Calculated properties

1. FeBaTeO6 (11-20) (P312), 5.1 Å thin film: HSE06 hybrid DFT ionization energy 8.01 eV
2. CdSnBi2 (I-42d), (110) surface, 9.5 Å film: r2SCAN meta-GGA ionization energy 4.37 eV
3. SrCaSn (F-43m), (110) surface, 16.3 Å film: r2SCAN meta-GGA ionization energy 3.33 eV
4. LaOAt, S-on-O substitution (S_O) in a sheet, sublattice concentration 1/8: HSE12 ionization energy 6.69 eV